First-principles data

crystal & case & theory & remark & ¹⁷O quadrupole coupling constant (C_Q) [MHz] & electric field gradient asymmetry parameter \\
\hline
In-Ga-Zn oxide (amorphous, 4:2:3 metal atomic ratio) & O atom (bonded to 1 In and 3 Zn; 2.79 Å from the defect) at interstitial H (charge -1; as H on metal; nearest metals In at 1.7 Å, In at 2.4 Å, In at 3.1 Å, Zn at 3.3 Å and Zn at 3.6 Å) & r²SCAN & such values missed their lab check; a learned potential made the glass; usually not the lowest form at this charge; the sign means little, as η is near 1 & -1.64 & 0.94 \\